BaTiAs2O8 (P-3), neutral As vacancy, 36-atom cell, from the pure elements; DFT-HSE06 (remark: doubtful: it includes the strain energy of another functional's geometry); formation energy: 7.71 eV
In6NP4As (R3), neutral As-on-In antisite (site 1 of 4), 24-atom cell, from the pure elements; r2SCAN+rVV10; formation energy: 2.00 eV
Be$_{17}$Zr$_{2}$ (R$\bar{3}$m, No. 166), neutral vacancy on the beryllium sublattice (10-fold site), 38-atom supercell, Be-rich conditions; DFT-r2SCAN; formation energy: 2.09 eV
CSi$_{5}$Sn$_{2}$ (Pm, No. 6), neutral tin on the silicon site (site 4 of 5), 32-atom host supercell, chemical potentials taken from the elemental phases; DFT-PBEsol; formation energy: -0.60 eV
In$_{6}$Rh (P4/mmm, No. 123), neutral indium on the rhodium site, 28-atom supercell, Rh-rich conditions; DFT-HSE06 (remark: doubtful: it includes the strain energy of another functional's geometry); formation energy: 2.31 eV
PPt$_{3}$Sr (C2/m, No. 12), neutral vacancy on the strontium sublattice, 30-atom host supercell, chemical potentials taken from the elemental phases; DFT-HSE06 (remark: doubtful: it includes the strain energy of another functional's geometry); formation energy: 3.79 eV
ordered Mg$_{0.5}$Zn$_{1.5}$SiO$_{4}$ (C2, No. 5), neutral vacancy on the oxygen sublattice (site 1 of 4), 28-atom host supercell, chemical potentials taken from the elemental phases; DFT-PBEsol; formation energy: 5.40 eV
Ge$_{2}$La$_{2}$Mg (P4/mbm, No. 127), neutral vacancy on the magnesium sublattice, 30-atom host supercell, chemical potentials taken from the elemental phases; DFT-PBEsol; formation energy: 1.75 eV